Computed values

amorphous SiO2 surface with 4.1 OH nm⁻², etch step (*O)2SiF(OH) + H2O(g) → (*O)SiF(OH)2 + *OH (H2O breaking the Si-O back bond), Si site with initial d(Si–F) = 1.59 Å and d(Si–O) = 1.59, 1.61, 1.63 Å, 1.45 nm² supercell by RPBE//r2SCAN+rVV10 (remark: not checked against measurements; one patch of a glass that a learned potential made; one site of one small amorphous model; the reference surface relaxed to a lower form; the surface is metastable, as it has a lower form) → adsorption energy before reaction (negative if bound) -0.29 eV, reaction energy (from the separated reactants to the product) 0.37 eV, reaction energy (from the separated reactants to the product, at the best site found) -0.37 eV
otherwise H-covered Si(110), reaction PH3(g) → PH2* + H* (dissociative adsorption) at two top atoms that surface each other across a trough (bare Si and bare Si), 1.25 nm² cell by rev-vdW-DF2//r2SCAN+rVV10 (remark: not checked against measurements) → adsorption energy before reaction (negative if bound) -1.04 eV, reaction energy (from the separated reactants to the product) -2.48 eV
clean germanium (001) 2×1 surface under an equibiaxial in-plane strain of +1.5%, reaction GeH4(g) → GeH3* + H* (dissociative adsorption) at the two atoms of one dimer (bare Ge and bare Ge), A = 2.64 nm² per surface cell by r2SCAN+rVV10 (remark: not checked against measurements) → adsorption energy before reaction (negative if bound) -0.40 eV, reaction energy (from the separated reactants to the product) -1.69 eV
(0001) surface of β-Si3N4 covered by 6.0 NH2 and 6.0 NH per nm², reaction N-SiH3* + NH3 → N-SiH2(NH2)* + H2 (co-reactant's ligand exchange; following N-H* + SiH3(NiPr2) → N-SiH3* + HNiPr2; the grafted Si is bonded to one NH of the surface), A = 1.50 nm² per surface cell by r2SCAN+rVV10 (remark: not checked against measurements) → adsorption energy before reaction (negative if bound) -0.26 eV, reaction energy (from the separated reactants to the separated products) -0.51 eV, reaction energy (from the separated reactants to the adsorbed products, before desorption) -0.57 eV, desorption energy of the gaseous product 0.06 eV
hydrogen-covered Si0.5Ge0.5 (001) surface with 2×1 periodicity, apart from the reaction site, with in-plane lattice constrained to silicon (ε = −2.0%), reaction Ge2H6(g) → GeH3* + GeH3* (dissociative adsorption) at the two atoms of one dimer (bare Si and bare Si), A = 2.36 nm² per surface cell by RPBE//r2SCAN+rVV10 (remark: not checked against measurements; one random arrangement of the alloy) → adsorption energy before reaction (negative if bound) 0.26 eV, reaction energy (from the separated reactants to the product) -1.76 eV
otherwise H-terminated Si(001)-(2×1), reaction SiHCl3(g) → SiHCl2* + Cl* (dissociative adsorption; SiHCl2 goes to the As atom and Cl to the Si atom) at the two atoms of one dimer (bare Si and bare As), A = 2.36 nm² per surface cell by HSE06-D3(BJ)//r2SCAN+rVV10 (remark: not checked against measurements) → adsorption energy before reaction (negative if bound) -0.50 eV
otherwise H-covered 3C-SiC(001)-2×1, reaction C2H2(g) → C2H2* (addition to dangling bonds; one C atom bonds to each site) at the two atoms of one dimer (bare Si and bare Si), 1.52 nm² cell by HSE06-D3(BJ)//r2SCAN+rVV10 (remark: not checked against measurements; one of the step's bonds has already formed) → adsorption energy before reaction (negative if bound) -1.41 eV
fluorinated monoclinic ZrO2(-111), with 18.0 F per nm², etch step HBr(g) → Br (on 1 Zr) + H (on 1 O) (HBr splitting its H-Br bond, starting over Zr and O), simulation cell of 1.33 nm² by rev-vdW-DF2//r2SCAN+rVV10 (remark: not checked against measurements; the surface is metastable, as it has a lower form) → adsorption energy before reaction (negative if bound) -0.29 eV
hydroxylated bixbyite In2O3(111), with 3.4 bridging OH per nm², reaction O-GaMe2* + H2O → O-GaMe(OH)* + CH4 (co-reactant's ligand exchange; following O-H* + GaMe3 → O-GaMe2* + CH4; the grafted Ga is bonded to one O and one OH of the surface), 1.78 nm² cell by HSE06-D3(BJ)//r2SCAN+rVV10 (remark: not checked against measurements) → adsorption energy before reaction (negative if bound) -1.03 eV, reaction energy (from the separated reactants to the separated products) -0.03 eV, reaction energy (from the separated reactants to the separated products, at the best site found) -1.03 eV, reaction energy (from the separated reactants to the adsorbed products, before desorption) -0.27 eV, desorption energy of the gaseous product 0.24 eV